compound; space group; method; result
RePbO4Cl; No. 31; r2SCAN shifted to the HSE06 gap; "refractive index extrapolated to infinite wavelength 2.12; electronic part of the relative permittivity (εel) 4.51; optical constant n at 589 nm 2.19; long-wavelength birefringence 0.035; birefringence at 589 nm 0.044; Abbe number 23"
MnBr2·4H2O; No. 14; r2SCAN+U+rVV10; "number of electrons in occupied 3d states per Mn atom 5.2; mean energy of the filled manganese 3d states measured from the valence band edge -2.20 eV; number of electrons in occupied 2p states per O atom 5.0; mean energy of the filled oxygen 2p states measured from the valence band edge -5.29 eV; number of electrons in occupied 1s states per H atom 0.4; mean energy of the filled hydrogen 1s states measured from the valence band edge -7.95 eV"
VS2Br2; P-1; r2SCAN+rVV10; computed Eg (direct) 1.51 eV
Hf2V3Ru; R-3m; r2SCAN; bulk modulus 186 GPa
Sc6CP3; No. 14; r2SCAN; "mean Bader atomic volume of scandium 12.1 Å3; mean Bader atomic volume of carbon 20.1 Å3; mean Bader atomic volume of phosphorus 29.7 Å3"
intermetallic ZrNiAl5; No. 123; r2SCAN; "color coordinate L* 76; redness (a*) -1; b* (CIELAB color) 2; C*ab 2"
intermetallic Ni2Rh2Ir5; No. 12; r2SCAN; "Fermi-level DOS including spin-orbit effects 1.08 per eV per atom; spin-orbit-corrected cohesive energy E_coh 5.72 eV/atom"
Na4PbO4; P-1; r2SCAN; "elastic tensor component C11 84.6 GPa; elastic tensor component C12 30.3 GPa; elastic tensor component C13 34.0 GPa; elastic tensor component C22 85.9 GPa; elastic tensor component C23 33.0 GPa; elastic tensor component C33 83.6 GPa"
intermetallic ScTi3Rh4; No. 123; r2SCAN; E_form -0.8 eV/atom
intermetallic LaZr2Co2; No. 139; r2SCAN; magnetic moment per atom 0.0 μ_B/atom
cobalt copper silicide Co2CuSi2; No. 127; r2SCAN; "volume-normalized absorption cross section of a small nanosphere in water (400–700 nm) 15 μm²/μm³; volume-normalized absorption cross section of a small nanosphere in water (700–1350 nm) 6.0 μm²/μm³"
ScMgSn2; P4/mmm; r2SCAN; volume per atom 23 Å³ per atom